{"compound": "amorphous SiO2 with 4.1 Si-CH3 per nm²", "system": "C atom (bonded to 3 H and C; C-C 1.50 Å) of intact adsorbed AlMe2(OiPr), coverage 0.69 per nm²", "method": "PBEsol ΔSCF on r2SCAN+rVV10 geometries", "remark": "its lab check passed, but had no case like this; one small patch, and a learned potential made the glass", "BE(C 1s) relative to E_vac of the surface prior to adsorption (single-line experimental calibration) [eV]": 289.36}
{"compound": "Ru(0001) surface with a monolayer of hydrogen adsorbed at fcc hollow sites", "system": "C atom (in C6H19N2Si, which has no bond to the surface; bonded to 3 H and N; C-N 1.49 Å; one of 3 alike) of reacted SiMe2(NMe2)2 (turned into C6H19N2Si (with H from the slab, with no bond to the surface)), coverage 0.99 × 10¹⁴ cm⁻²", "method": "PBEsol ΔSCF on r2SCAN+rVV10 geometries", "remark": "its lab check passed, but had no case like this; other products may be lower; the hole is probably overscreened in this small cell; a charge-transfer final state, so the main line may lie higher", "C 1s binding energy (referenced to the Fermi level, calibrated to one measured line) [eV]": 287.06}
{"compound": "a-HfO2 functionalized with OH at 6.7 groups/nm²", "system": "C atom (bonded to 3 H and C) of intact adsorbed BuOH, coverage 0.84 × 10¹⁴ cm⁻²", "method": "PBEsol ΔSCF on r2SCAN+rVV10 geometries", "remark": "its lab check passed, but had no case like this; one small patch, and a learned potential made the glass", "BE(C 1s) relative to E_vac of the surface prior to adsorption (single-line experimental calibration) [eV]": 289.46}